DFT results

monoclinic HfTi2O6 (space group Cm, monoclinic) by r2SCAN -> a-axis length 14.49 Å, lattice parameter b 3.064 Å, lattice constant c 4.758 Å
rhombohedral Fe5Al2 (space group R-3m, rhombohedral) by PBEsol -> a-axis length 4.017 Å, lattice constant c 17.37 Å, calculated density 6.835 g/cc, mean distance to the closest neighbouring atom 2.407 Å, shortest interatomic distance d_min 2.388 Å
orthorhombic magnesium heptaboride (MgB7) (space group Imma, orthorhombic), magnesium-site yttrium (12-fold site), substituted fraction x = 1/4 by r2SCAN -> a-axis length 6.024 Å, lattice parameter b 10.85 Å, lattice constant c 8.112 Å, ⟨d_NN⟩ (dopant site, 12-fold coordination) 2.461 Å, ΔV/V (per-atom volumes) 5.263 %
orthorhombic Ga9Al17PbP18As9 (space group Imm2, orthorhombic) by PBEsol -> a-axis length 11.76 Å, lattice parameter b 11.79 Å, lattice constant c 16.69 Å
CaHgSn, (10-10)-oriented slab, ~8 Å thick by PBEsol -> a-axis length 4.805 Å, lattice parameter b 7.652 Å, mean distance to the closest neighbouring atom 2.974 Å, distance between the outermost atomic planes 7.213 Å
monoclinic Ga3PAs2 (space group Pm, monoclinic) by r2SCAN -> a-axis length 6.849 Å, lattice parameter b 3.956 Å, lattice constant c 9.686 Å
GaAl3Sb4 (space group I-42m), Ge substituting for Al (site 1 of 3), 1 in 12 by r2SCAN -> a-axis length 6.187 Å, lattice constant c 24.65 Å, ⟨d_NN⟩ (dopant site, 4-fold coordination) 2.735 Å, ΔV/V (per-atom volumes) 0.544 %
tetragonal RuAl2 (space group I4/mmm, tetragonal) by r2SCAN -> a-axis length 3.123 Å, lattice constant c 8.441 Å
L12 AuCu3 (space group Pm-3m, cubic), copper-site vanadium, substituted fraction x = 1/24 by r2SCAN -> a-axis length 3.748 Å, ⟨d_NN⟩ (dopant site, 12-fold coordination) 2.674 Å, ΔV/V (per-atom volumes) 0.873 %
tetragonal Ca2Ir3ZnGa4 (space group P-4m2, tetragonal), gallium-site mercury (site 2 of 3), substituted fraction x = 1/16 by r2SCAN -> a-axis length 4.099 Å, lattice constant c 10.90 Å, ⟨d_NN⟩ (dopant site, 4-fold coordination) 2.699 Å, ΔV/V (per-atom volumes) 0.851 %
tetragonal Mn5NiS8 (space group I-4m2, tetragonal) by PBEsol -> a-axis length 6.704 Å, lattice constant c 9.487 Å
trigonal Pd2Ge (space group P31m, trigonal) by r2SCAN -> a-axis length 6.692 Å, lattice constant c 3.489 Å
WMo3 (space group Fm-3m) by r2SCAN -> a-axis length 6.318 Å, calculated density 12.43 g/cc, mean distance to the closest neighbouring atom 2.736 Å, mean bond length at the Mo site for 8-fold coordination 2.736 Å
orthorhombic LaCo2Zn5 (space group Immm, orthorhombic) by r2SCAN -> a-axis length 3.912 Å, lattice parameter b 7.206 Å, lattice constant c 9.113 Å, calculated density 7.545 g/cc, mean distance to the closest neighbouring atom 2.459 Å, shortest interatomic distance d_min 2.363 Å
Ni2B (space group I4/mcm), Ge substituting for Ni, 1 in 16 by r2SCAN -> a-axis length 4.972 Å, lattice constant c 4.225 Å, ⟨d_NN⟩ (dopant site, 15-fold coordination) 2.491 Å, ΔV/V (per-atom volumes) 2.059 %
Ca2Ga3Al, (010)-oriented slab, ~9 Å thick, indexed on the ordered crystal's axes by PBEsol -> a-axis length 7.286 Å, lattice parameter b 10.48 Å, mean distance to the closest neighbouring atom 2.791 Å, distance between the outermost atomic planes 7.019 Å